Simulation summary

Task: estimate the LAK on r2SCAN geometries result for tantalum-doped Ga$_{2}$O$_{3}$ in the α (R-3c) phase (Ta on 6.25% of Ga sites, 2.6×10²¹ Ta atoms per cm³) (regularly spaced neutral dopants, constrained to the pristine r2SCAN cell, no SO coupling) (remark: not checked against measurements; dopant states pin the Fermi level, so the carrier count is an estimate).
Answer: mag. moment/dopant 1.76 μ_B, local magnetization on Ta 1.24 μ_B and spin magnetic moment on the atoms coordinating Ta 0.04 μ_B

Q: What does r2SCAN+rVV10//rev-vdW-DF2 give for the loss of one H atom from adsorbed CH$_{3}$CH$_{2}$OH to the Rh(111) surface, leaving CH$_{2}$CH$_{2}$OH* and H*, at a fluorine precoverage of 9.9 atoms per nm² (supercell area of 1.01 nm²) (remark: the same calculation in rev-vdW-DF2 missed its lab check on clean surfaces' barriers; the slab's lower magnetic state isn't used)?
A: The transition-state energy relative to the adsorbed reactant is 0.73 eV, the reverse activation energy relative to the separately adsorbed products is 0.27 eV and the ΔE$_{a}$,app (covered − clean), with gas-phase reference states is -0.73 eV.

Q: What does rev-vdW-DF2 give for solid Tl(acac) (molecular crystal, space group Iba2, 4 formula units per primitive cell)?
A: The average Tl–O bond length is 2.548 Å, the shortest C···H contact between neighbouring molecules is 2.59 Å, the intermolecular d$_{min}$(H···H) is 2.20 Å, the intermolecular d$_{min}$(C···C) is 3.43 Å and the intermolecular d$_{min}$(Tl···Tl) is 3.77 Å.

Task: estimate the r2SCAN-D4//ωB97X-D3(BJ) result for the gas-phase dissociative electron attachment e⁻ + Hf(NMe2)3(OSiH3) → Hf(NMe2)3 + SiH3O⁻ (remark: not checked against measurements).
Answer: thermodynamic threshold (T = 0 K) 2.88 eV

Task: estimate the r2SCAN on HSE06 geometries result for a $\mathrm{Os_{Ga}}$ center in β-Ga$_{2}$O$_{3}$ (charge +1, spin 1, on the Ga site with 6 O at a mean 2.00 Å, about Cs symmetry, nucleus: Ga with 6 O at 1.92 to 2.09 Å, 3.11 Å from the atom with the most spin, mean of 2 alike).
Answer: ⁶⁹Ga quadrupole coupling constant 10.1 MHz and Voronoi atomic spin population ρ -0.002 electrons

Q: What does HSE06-D3(BJ)//r2SCAN+rVV10 give for the reaction Y-O-H* + ZnEt2 → Y-O-ZnEt* + C2H6 (next cycle's ligand exchange; following O-H* + YCp3 → O-Y(C5H5)2* + CpH and then O-Y(C5H5)2* + H2O → O-Y(C5H5)(OH)* + CpH and then O-Y(C5H5)(OH)* + H2O → O-Y(OH)2* + CpH; the grafted Y is bonded to three O and one OH of the surface) on SiO$_{2}$(101) (α-cristobalite, 4.9 single silanols/nm²) (cell area 1.63 nm²) (remark: r2SCAN+rVV10 missed its lab check on barriers; a surface group had already gained or lost an atom, unlike in the equation; the reference surface relaxed to a lower form; the starting fragment isn't quite the equation's)?
A: The reaction barrier with respect to the adsorbed initial state is 1.34 eV, the relative energy of the TS (separated reactants = 0) is 0.35 eV, the reverse activation energy relative to the adsorbed products is 1.70 eV and the overall energy barrier including desorption (largest rise from any state to a subsequent one) is 1.34 eV.

Q: What does rev-vdW-DF2//r2SCAN+rVV10 give for the ligand transfer F* + Zn(C2H5)2 → C2H5* + ZnF(C2H5), which hands C2H5 to a top Al atom (originally bonded to 6 F) on α-AlF$_{3}$(01$\bar{1}$2), six-coordinated site (1.92 nm² supercell) (remark: not checked against measurements)?
A: The reactant adsorption energy before reaction (negative means binding) is -0.91 eV and the ΔE (separated reactants → separated products) is 0.78 eV.

Q: What does r2SCAN+rVV10 give for a freestanding (001)-oriented antipolar Pbca ZrO$_{2}$ thin film with a thickness of 6 cation layers (hkl with respect to a = 10.1 Å, b = 5.3 Å, c = 5.1 Å, bare surfaces, 1 Al on Zr sites and 1 interstitial H per 53 Å² supercell, dopants in the first cation layer) (remark: not checked against measurements)?
A: The mean Δ bond vector, doped vs undoped, in cation layer 1 from the dopant-side face is 0.23 Å, the mean Δ bond vector, doped vs undoped, in cation layer 2 from the dopant-side face is 0.05 Å, the mean Δ bond vector, doped vs undoped, in cation layer 3 from the dopant-side face is 0.01 Å, the mean Δ bond vector, doped vs undoped, in cation layer 4 from the dopant-side face is 0.01 Å, the mean Δ bond vector, doped vs undoped, in cation layer 5 from the dopant-side face is 0.00 Å and the mean Δ bond vector, doped vs undoped, in cation layer 6 from the dopant-side face is 0.00 Å.